First-principles data

DFT-PBEsol predicts that monoclinic NaLi2AgSr2S4 [Cm] has a volume of 21.4 Å³/atom. r2SCAN+rVV10 predicts that Sr2MnO2Cl2 [I4/mmm] (-0.8% uniaxial strain along [001]) has a total magnetic moment per atom of 0.71 μB/atom.